Simulation summary

crystal	theory	remark	log10 of the rate constant for desorption in s⁻¹ at 200 °C	log10 of the rate constant for desorption in s⁻¹ at 300 °C	log10 of the rate constant for desorption in s⁻¹ at 400 °C
Al(CH3)2Cp adsorbed on Al/Sc-terminated Al3Sc(111)	detailed balance with unit sticking on optB88-vdW//rev-vdW-DF2	the same calculation in rev-vdW-DF2 missed its lab check on binding energies	3.8	6.3	8.0